Ni2Al3 [P-3m1, #164], Mg in solid solution, chemical potentials bounded by the elemental phases or spontaneous vacancy formation, competing compounds not considered
functional: PBEsol on r²SCAN geometries
remark: the same calculation in r2SCAN missed its lab check; this route is in doubt
equilibrium activation energy for diffusion by the Ni vacancy mechanism, relative to its most stable site (Ni-rich limit): 6.56 eV
equilibrium activation energy Q for diffusion via Al vacancies in the Ni-rich limit, measured from its lowest-energy site: 2.69 eV
equilibrium activation energy Q for diffusion via Ni vacancies in the Al-rich limit, measured from its lowest-energy site: 2.42 eV
equilibrium activation energy for diffusion by the Al vacancy mechanism, relative to its most stable site (Al-rich limit): 3.72 eV